According to GFN1-xTB (tight binding), 24R-silicon carbide (biaxial ε∥ = +1%, (0001) plane) has a calculated smallest direct gap of 2.831 eV. When unstrained SiC (3C, F-43m) is measured, the smallest direct gap is 6.0 eV (298 K).
At the DFT (PBE) level, tetragonal Ca2SbTaO6 in I4/m, no. 87 shows a calculated smallest direct gap of 1.722 eV.
According to DFT (PBE), tetragonal Cd3SSe2 in I4/mmm, no. 139 has a formation energy of -0.5 eV per atom.
According to DFT (PBEsol), tetragonal Ga2InAs3 in I-4m2, no. 119 (biaxial ε∥ = -1.2%, (001) plane) has a lattice constant a of 4.051 Å, a lattice constant c of 17.67 Å, a density of 5.487 g/cm³, a mean distance to the nearest neighbour of 2.480 Å, a shortest distance from Ga to its first shell of neighbours of 2.455 Å and a longest distance from Ga to its first shell of neighbours of 2.463 Å.
According to DFT (PBE), rhombohedral NbTaLiAgO6 in R3, no. 146 (uniaxially strained by -1% along [0001]) has a lattice constant a of 5.445 Å, a lattice constant c of 13.92 Å, a density of 6.756 g/cm³, a mean distance to the nearest neighbour of 1.982 Å, a shortest distance from Li to its first shell of neighbours of 2.168 Å and a longest distance from Li to its first shell of neighbours of 2.318 Å.
According to rev-vdW-DF2, hexagonal ReWS4 in P-6m2, no. 187 has a density of 7.737 g/cm³, a mean distance to the nearest neighbour of 2.410 Å, a lattice constant a of 3.179 Å, a lattice constant c of 12.22 Å and a mean distance from the S site to its 3 nearest neighbours of 2.410 Å.
According to DFT (PBE), zinc-blende GaSb in F-43m has a volume of 30 Å³ per atom.
According to PBE+D3(BJ), Sn4S5Se3 in Cm (Cm order with 50% unlike pairs) has a formation energy of -0.5 eV per atom.